Calculated properties

potassium metazirconate (Pnma) by HSE => theoretical least direct gap 5.29 eV